Computed values

Mo1 N1 Ti1 in P3m1 | DFT (PBEsol) | density 7.302 g/cm^3 | ⟨d_NN⟩ 2.066 Å | length of lattice vector a 2.994 Å | cell length c 4.625 Å | mean bond length between the Ti site and its 3 nearest neighbours 2.051 Å
Ga3AsSb2 in I-4m2 | DFT (PBEsol) | density 5.499 g/cm^3 | ⟨d_NN⟩ 2.565 Å | length of lattice vector a 4.227 Å | cell length c 17.84 Å | mean bond length between the Ga site and its 4 nearest neighbours 2.585 Å